Computed values

formula  space group  case  functional  remark  result
adsorbed Mo(CO)₆ on bare Pd(111)  -  coverage 0.95 per nm², intact  r²SCAN+rVV10  at best metastable, as a reacted form is lower in r2SCAN+rVV10  E_def(surface) 0.23 eV; distortion energy of the adsorbate, E_dist,ads 2.41 eV; interaction energy (E_int) of the distorted fragments, adsorbate and surface -5.51 eV; nonlocal correlation contribution to the adsorption energy (dispersion) -0.96 eV
amorphous In-Ga-Zn-O (In:Ga:Zn = 1:4:1)  -  H atom (of a hydroxyl; nearest O at 0.989 and 1.72 Å; its O has Ga at 1.91 Å (which has 4 O), Zn at 2.19 Å (4 O), In at 2.37 Å (6 O)) at interstitial H (charge +1; as a hydroxyl; nearest metals Ga at 2.3 Å, Zn at 2.3 Å, Ga at 2.4 Å, Ga at 2.5 Å and In at 2.8 Å)  HSE06 on r²SCAN geometries  such values missed their lab check, which had only other elements; a learned potential made the glass  ²H quadrupole coupling constant C_Q 0.216 MHz; quadrupole asymmetry parameter η 0.04
a-SiO₂ (4.1 OH/nm²)  -  reaction (O)2Zr(NMe2)2* + H2O → (O)2Zr(NMe2)(OH)* + HNMe2 (co-reactant's ligand exchange; following O-H* + Zr(NMe2)4 → O-Zr(NMe2)3* + HNMe2 and then O-H* + O-Zr(NMe2)3* → (O)2Zr(NMe2)2* + HNMe2; the grafted Zr is bonded to two O and one OH of the surface), 1.45 nm² cell  HSE06-D3(BJ)//r²SCAN+rVV10  one patch of a glass that a learned potential made  E_LUMO of the reacted slab vs. vacuum (any gas-phase product removed) -1.18 eV
a-HfO₂ with an areal fluorine density of 6.7×10¹⁴ cm⁻²  -  ligand transfer F* + Hhfac → hfac* + HF, which hands hfac to a top Hf atom (originally bonded to 5 F and 1 O), 1.19 nm² cell  RPBE//r²SCAN+rVV10  r2SCAN+rVV10 missed its lab check on barriers; a higher saddle may lie on the way; a lower path may exist; a more strongly bound state lies off this path; one patch of a glass that a learned potential made; the barrier may be largely the molecule's release from another site; the surface is metastable, as it has a lower form  overall activation energy with desorption included, taken as the largest climb from any state to a later one 0.83 eV
the reaction Ir(acac)(CO)2* → Ir(CH3C(O)CC(CH3)O)(CO)2* + H* on Ir(111) precovered with 5.6 NH per nm²  -  1.61 nm² cell, acac: acetylacetonate  harmonic transition-state theory on rev-vdW-DF2  this method missed its lab check on clean surfaces' barriers; the layer has a lower arrangement that the search missed; the barrier may be far too high, as the path may not begin at the reactant's lowest pose; the layer rearranges into a higher form than its reference, and a lower one may exist; the search may have missed a lower arrangement of the layer; may be too fast, as any rise to the separated fragments isn't counted  lg(k_fwd/s⁻¹) at 200 °C 0.5; lg(k_fwd/s⁻¹) at 300 °C 2.6; lg(k_fwd/s⁻¹) at 400 °C 4.1; log10 of the reactive uptake coefficient at 300 °C, excluding site blocking by the layer 0.0
Co_1 on Zn(0001)  -  -  transition-state theory on RPBE with r²SCAN+rVV10's prefactor  the same calculation in r2SCAN+rVV10 missed its lab check on barriers; the adatom is metastable, as it's lower once it enters or rearranges the surface; functionals disagree on its spin; the prefactor is assumed, and may be tenfold off  exchange rate per path with a surface atom at 25 °C 18000 s⁻¹; exchange rate per path with a surface atom at 100 °C 800000 s⁻¹; exchange rate per path with a surface atom at 250 °C 6.3e+07 s⁻¹; exchange rate per path with a surface atom at 400 °C 7e+08 s⁻¹
gallium zinc oxide (amorphous, 5 Ga per 1 Zn)  -  O atom (neighbours Ga at 1.83 Å (which has 4 O), Ga at 1.91 Å (4 O), Zn at 2.00 Å (5 O); 2.59 Å from the defect) at an O vacancy (charge 0; the missing O was bonded to 3 Ga; nearest metals Ga at 1.5 Å, Ga at 1.8 Å, Ga at 2.4 Å, Zn at 3.2 Å and Ga at 3.5 Å)  HSE06 on r²SCAN geometries  such values missed their lab check; a learned potential made the glass  ¹⁷O NMR quadrupolar coupling parameter C_Q 6.13 MHz; quadrupole asymmetry parameter η 0.64
gaseous ScCp2  -  -  ωB97X-D3(BJ)  -  dipole moment 0.02 D
rutile GeO2  P42/mnm  Sb on Ge's site next to a vacancy of Ge, charge -3, atom: O with 1 Ge at 1.77 Å and 1 Sb at 1.86 Å, 1.9 Å from the defect  HSE06 ΔSCF on r²SCAN geometries  such values missed their lab check  O 1s core-electron binding energy shift (ΔCEBE) relative to the pristine lattice -2.13 eV
the reaction Ti(CH3)2Cp2(g) + Si2H6(g) → TiSi2(s) + 4 CH3CCH(g) + 3 H2(g)  -  -  ωB97M-V with measured sublimation enthalpies and rev-vdW-DF2's formation energy of the solid  this method missed its lab check  change in enthalpy on reaction, ΔH, at 298 K 4.65 eV
Ru  P6₃/mmc  S atom adsorption on the (0001) surface, unreconstructed, with the B step (close-packed, with a triangular microfacet), on the vicinal (01-19) surface with terraces 10.5 Å wide on average, between A and B steps in turn, one S per 8.1 Å of step, with S in the terrace's middle, in an fcc hollow, bonded to 3 Ru of the terrace  DFT (PBEsol)  converged only to about 0.04 eV  ΔΦ relative to the clean surface 0.03 eV
rocksalt-structured Zn₀.₆₇Mg₀.₃₃O with substitutional Ga (4.17% of cation sites) and charge-compensating cation vacancies (2.08% of cation sites)  -  stress-free, one quasi-random Zn29Mg16Ga2O48 cell  r2SCAN meta-GGA  the same calculation in r2SCAN+rVV10 missed its lab check  ΔE vs. wurtzite (B4) 38.1 meV per formula unit